Simulation summary

[r2SCAN] Ca3PtCu intermetallic (Pmmn): heat of formation = -0.48 eV atom⁻¹